First-principles data

Crystal	Case	Method	Remark	Result
pristine p(2×2)-reconstructed Si(100) with buckled dimers	surface Si atom (bonded to 3 Si, and to Br of the adsorbate; 0.3 Å below the adsorbate-free surface's top heavy atom) beside reacted SiBr4 (split into Br3Si (on Si) and Br (on Si)), coverage 0.85 per nm²	r2SCAN ΔSCF on r2SCAN+rVV10 geometries	its lab check passed, but had no case like this; other products may be lower	Si 2p3/2 core ionization energy (relative to the vacuum level of the surface with no adsorbate, calibrated using one experimental peak) 105.03 eV; Si 2p3/2 relative binding energy (substrate line set to zero) 0.79 eV; Si 2p3/2 BE shift from the substrate line (initial-state part only) 0.63 eV; final-state term of ΔE_B(Si 2p3/2) relative to the substrate peak 0.16 eV
dehydrated amorphous SiO₂ with strained, exposed Si sites and 1.4 free OH/nm²	surface Si atom (bonded to 3 O, and to N of the adsorbate; 0.9 Å below the adsorbate-free surface's top heavy atom) beside reacted Zr(NEtMe)4 (split into C9H24N3Zr (on O and Si) and C3H8N (on Si)), coverage 0.69 per nm²	HSE06 ΔSCF on r2SCAN+rVV10 geometries	its lab check passed, but had no case like this; one small patch, and a learned potential made the glass; the surface is metastable, as it has a lower form; other products may be lower	Si 2p3/2 core ionization energy (relative to the vacuum level of the surface with no adsorbate, calibrated using one experimental peak) 107.13 eV; Si 2p3/2 relative binding energy (substrate line set to zero) -1.72 eV